BiInPb2S5 (Cmc21) by r2SCAN+rVV10 -> formation energy -0.70 eV per atom
C6CrNb2TaV2 (C2) by r²SCAN (remark: not the ground state; doubtful) -> formation energy -0.50 eV per atom
CdF6In2Mn (Fm-3m) by HSE06 (remark: not the ground state) -> formation energy -2.20 eV per atom
HfSi4Ti2W (Pm) by AM05 -> formation energy -0.66 eV per atom
AgPdAl2 (Fm-3m) by SevenNet-l3i5 (machine-learned potential) -> formation energy -0.44 eV per atom
Ca2FeLaO6 (Fm-3m) by HSE06 (remark: not the ground state) -> formation energy -2.20 eV per atom
Rb2AuI (R3m) by HSE06 -> formation energy -0.93 eV per atom
HfLaO6Sr2 (C2/m) by MACE-MPA-0 (machine-learned potential) -> formation energy -3.16 eV per atom
ZrTiGe2Sb2 (P4mm) by r²SCAN -> formation energy -0.54 eV per atom
Ge3Si5 (I-42m) by vdW-DF3-opt2 -> formation energy 0.02 eV per atom
Ga2N3Sc (Imm2) by LDA (remark: doubtful: it includes the strain energy of another functional's geometry) -> formation energy -1.05 eV per atom
AgAsNa2S4 (I-4) by HSE06 -> formation energy -0.61 eV per atom
HfNb3N4 (Pmm2) by LDA (remark: doubtful: it includes the strain energy of another functional's geometry) -> formation energy -1.68 eV per atom
Ag2BaMg (R-3m) by AM05 -> formation energy -0.23 eV per atom
Ge4IrPt3Ti4 (P-43m) by PET-OMAD-S (machine-learned potential) -> formation energy -0.86 eV per atom
Na2ThP2 (P-3m1) by PBEsol+D4+SOC -> formation energy -0.79 eV per atom
SiTaZr (P-62m) by r²SCAN -> formation energy -0.69 eV per atom
PbHg2SeTe2 (P3m1) by r2SCAN+rVV10 -> formation energy -0.24 eV per atom
Ag2SiTe4Zn (I-4) by r2SCAN+rVV10 -> formation energy -0.19 eV per atom
wolframite-type magnesium molybdate (P2/c) by LDA -> formation energy -2.69 eV per atom; vs experimental value: MgMoO4 (C2/m): formation enthalpy = -2.384 eV/atom (298 K)
Au3Ga3SSe5 (Cm) by r2SCAN+D3(BJ) -> formation energy -0.30 eV per atom
HgI4InSnTl (Cm) by OFR2 -> formation energy -0.61 eV per atom
ordered AlAs0.5P0.25Sb0.25 (I-4) by HSE06 -> formation energy -0.54 eV per atom
MgPbSnTe3 (Imm2) by revTPSS -> formation energy -0.52 eV per atom